crystal; case; theory; remark; result
vacant O site with NH introduced, near the interface of amorphous HfO2 on amorphous InGa3Zn2O8; 0.7 Å into the amorphous InGa3Zn2O8 from interface 1; HSE06 hybrid DFT; one site in one model; total spin moment in charge state +2 0.00 Bohr magnetons
gas-phase protolysis MoOCl4 + (CH3)2NNH2 → MoO(CH3N(CH3)NH)Cl3 + HCl; -; ωB97X-D3(BJ); -; "bond length r(Mo–Cl) (reactant 1, reacting bond) 2.27 angstrom; Mo–Cl Mayer bond order in the first reactant (reacting bond) 1.09; Hirshfeld atomic charge on molybdenum in reactant 1 0.82 e; bond distance d(H–N) (reactant 2, reacting bond) 1.01 angstrom; Mayer bond order (MBO) of the reactive H–N bond in the second reactant 0.99"
beta-Si3N4; complex formed by the nitrogen vacancy and a carbon-on-silicon substitution, charge 0, spin 1/2, on the N site with 3 Si at a mean 1.73 Å, about Cs symmetry, nucleus: Si with 4 N at 1.73 to 1.74 Å, 5.17 Å from the atom with the most spin, mean of 2 alike; PBEsol on HSE06 geometries; the isotropic part lacks core polarization; "isotropic part of the ²⁹Si hyperfine tensor -8.10 MHz; ²⁹Si dipolar hyperfine coupling T (A∥ = a_iso + 2T) -0.45 MHz"
surface decomposition of AlH2F* to AlH2* + F* on the Al termination of Al3Ti(110); -; RPBE//rev-vdW-DF2; this method puts whole depositions too far uphill; reaction energy relative to isolated adsorbed species, without coadsorbate interactions 0.41 eV